Computed values

Formula, System, Method, Remark, "E_t − E_v (+2/+1), a-Si₃N₄ [eV]", "E_t − E_v (+1/0), a-Si₃N₄ [eV]"
O vacancy near the interface of SiO2 on Si3N4 (model 2), "at a depth of 5.4 Å in amorphous SiO₂ from interface 1, 2-fold coordinated by Si", HISS, one site in one model; a metastable level in HSE06; the carrier is trapped on other atoms nearby; its rebonding leaves an atom further out short of a bond; the same calculation in HSE06 missed its lab check, 1.25, 0.36